First-principles data

the reaction CH3CH2CH3* → CH3CH2CH2* + H* on Rh(211) / r²SCAN+rVV10//rev-vdW-DF2 (remark: not checked against measurements; the slab's lower magnetic state isn't used) / reaction energy E_rxn, non-interacting separate adsorbates -0.29 eV
amorphous InGaZnO4 of low density (5.24 g/cm³), Zn atom (bonded to 5 O at 2.00 to 2.27 Å) (the lower in coupling of 2 such), defect-free, quenched sample 6 / LAK on r²SCAN geometries (remark: such values missed their lab check; a learned potential made the glass) / ⁶⁷Zn quadrupolar coupling constant C_Q -10.9 MHz
the aqueous cleavage of the Si-C bond of Si(OH)3-CH2SiH3 (a cluster model of SiC or SiCO) by F⁻, 6 further explicit waters, etchant at 1 mol/L, associative path / PBE0-D3(BJ)/SMD//B3LYP-D4 (remark: this method missed its lab check) / Gibbs energy change ΔG for forming the prereaction complex from the separated reactants at 25 °C -5.2 kJ mol⁻¹ / G(TS1) − G(separated reactants) for Si–F formation at 25 °C 49.9 kJ mol⁻¹ / ΔG of the adduct intermediate with respect to the separate reactants at 25 °C 37.8 kJ mol⁻¹ / Gibbs energy at 25 °C of the second transition state, where the Si–C bond is cleaved and hydrogen is transferred, referenced to infinitely separated reactants 128.2 kJ mol⁻¹ / Gibbs free energy of the product complex relative to the separated reactants at 25 °C -64.4 kJ mol⁻¹
amorphous In-Ga-Zn oxide (In:Ga:Zn = 4:1:1), O atom (bonded to 3 In and 1 Zn; 3.30 Å from the defect) at an O vacancy holding two H (charge 0; as two H on metals; the missing O was bonded to 3 In and 1 Ga; nearest metals In at 2.2 Å, In at 2.2 Å, In at 2.2 Å, Ga at 2.3 Å and In at 3.1 Å) / r2SCAN meta-GGA (remark: not checked against measurements; a learned potential made the glass; with the core hole its sign may differ) / initial-state O 1s core-level binding energy shift relative to the O average in the defect-free film -0.23 eV / initial-state chemical shift of the O 1s XPS binding energy from the same atom's defect-free value 0.05 eV
sinoite (disilicon dinitride oxide), Cu-on-Si substitution (CuSi), most stable configuration of each charge state / HSE06 hybrid DFT (remark: not checked against measurements) / ΔV_rel (q = -1, E_F = E_V) 8.0 Å3 / relaxation volume of the defect with charge -1, electron chemical potential at the CBM -1.2 Å3
m-HfO2 (P21/c) with 12.5 cat.% Ce clustered on adjacent cation sites, variable-cell relaxation to zero stress, Hf28Ce4O64 supercell / DFT (PBEsol) (remark: not checked against measurements) / E − E_Pca2_1 -31.4 meV per formula unit
α-cristobalite SiO2(101) slab terminated by single silanols at a coverage of 4.9 nm⁻², reaction O-[C3H9Si]* + MoO2Cl2 → O-MoOCl2(O[C3H9Si])* at a full inhibitor layer of (dimethylamino)trimethylsilane (bound by SiMe3(NMe2) + H* → SiC3H9* + C2H7N; 2.5 per nm²), supercell area 1.63 nm², p_gas = 10 Pa / transition-state theory on rev-vdW-DF2//r²SCAN+rVV10 (remark: not checked against measurements; with estimated vibrations) / log10 of the rate constant from the adsorbed state in s⁻¹ at 400 °C -3.2
free-standing (110) film of 10 cation layers cut from zinc blende (F-43m) AlN, indices based on a 4.4 × 4.4 × 4.4 Å unit cell, 2×2 supercell, coverage of 5 H2O per 54 Å² on each side / r²SCAN+rVV10 (remark: not checked against measurements) / average bond length of 3-fold coordinated surface O 1.82 Å / avg. Bader charge of surface O (CN = 3) -1.69 e / average M–OH bond length for surface OH coordinated to 1 cation 1.75 Å / mean QTAIM charge of surface OH with 1 nearest-neighbour cation -0.84 e
reaction Ru(acac)(CO)* → Ru(CO)* + acac* on Al-terminated RuAl(100), acac: acetylacetonate / r²SCAN+rVV10//rev-vdW-DF2 (remark: this method puts whole depositions too far uphill) / reaction energy E_rxn, non-interacting separate adsorbates 0.88 eV
OH/H-terminated Si(100)-(2×1) (one of each per dimer, all OH on the same side of the dimer row), O atom (in CH2O2; bonded to H and C) of reacted HCOOH (inserted into a surface Si-Si bond), θ = 0.85 nm⁻² / r²SCAN ΔSCF on r²SCAN+rVV10 geometries (remark: other products may be lower) / O 1s XPS binding energy referred to the vacuum level of the surface before adsorption and calibrated to a single measured peak 537.46 eV
cubic Ca3Ga4Ni4 (I-43m), r2SCAN lattice parameters and atomic positions / r²SCAN + SOC + Boltzmann transport with a constant mean free path (remark: the same calculation in r2SCAN missed its lab check) / single-band carrier concentration at 295 K from the absolute value of the mean R_H 1.88 ×10²² cm⁻³ / Hall mobility at 295 K divided by the mean free path in nm 1.43 cm²/Vs
SiO2 on Si(001) (model 2), Si atom (bonded to 3 Si at 2.28 to 2.35 Å; 0.0 Å from the defect's centre; 1.2 Å into the Si from the interface) at a Si dangling bond (backed by three Si, a centre of the Pb family) (charge -1; 1.2 Å into the Si from the interface) in a stack / HSE06 ΔSCF (remark: atoms' shifts narrowly missed their lab check; one small model of the interface; the frozen core made Si's shifts 12% too large in test molecules) / Si 2p chemical shift relative to the same atom in the absence of the defect -1.52 eV
4H-SiC(0001) with each outermost Si atom capped by a single OH, reaction O-H* + HfCl4 → O-HfCl3* + HCl, supercell area 0.98 nm², p_gas = 10 Pa / transition-state theory on optB88-vdW//r²SCAN+rVV10 (remark: r2SCAN+rVV10 missed its lab check on sticking probabilities; an unconfirmed saddle; on the hexagonally stacked one of this polytype's two terraces; with estimated vibrations) / log10 of the site-normalised net rate (s⁻¹) at 150 °C, parallel reactions not considered 4.2 / log10 of the site-normalised net rate (s⁻¹) at 250 °C, parallel reactions not considered 4.1 / log10 of the site-normalised net rate (s⁻¹) at 350 °C, parallel reactions not considered 4.1 / log10 of the site-normalised net rate (s⁻¹) at 450 °C, parallel reactions not considered 4.0
interstitial H near the interface of amorphous HfO2 on amorphous InGaZnO4, 5.2 Å into the amorphous HfO2 from interface 1, bonded to 1 O at charge +1, bonded to 2 Hf at charge -1, Fermi level at the VBM of amorphous InGaZnO4, against H2 molecules / r2SCAN meta-GGA (remark: one site in one model; not checked against measurements) / formation energy of the +1 charge state -3.02 eV
3L MoS2 (AbA BaB AbA), stacking notation starts at the bottom, capitals mark anions / HSE06 on r²SCAN+rVV10 geometries (remark: not checked against measurements) / theoretical bandgap energy 1.63 eV
CH3CH(ads) → CH3(ads) + CH(ads) on Ru(0001) / harmonic transition-state theory on optB88-vdW//rev-vdW-DF2 (remark: the same calculation in rev-vdW-DF2 missed its lab check on barriers) / log10(k_1/s⁻¹), forward step, T = 200 °C 3.3 / log10(k_1/s⁻¹), forward step, T = 300 °C 5.0 / log10(k_1/s⁻¹), forward step, T = 400 °C 6.2 / log10 of the reverse rate coefficient in s⁻¹ per surface site at 300 °C, for unit coverages of the reacting species 0.9